Simulation summary

Ta3In2Se6 (space group R32) / LDA / density of states within about 0.4 eV of the Fermi energy: 0.329 states/eV per atom
FePt4Zn (space group P4/mmm) / HSE / density of states within about 0.2 eV of the Fermi energy: 0.345 states/eV per atom / DOS spin polarization near EF: -19.18 % / maximum spin magnetic moment on a single atom: 3.669 Bohr magnetons
Ti3Se5Te (space group P31m) / rev-vdW-DF2 / V/N: 22.4 Å^3/atom
Sn3S2SeTe3 (space group R3) / r2SCAN+D3(BJ) / V/N: 28.2 Å^3/atom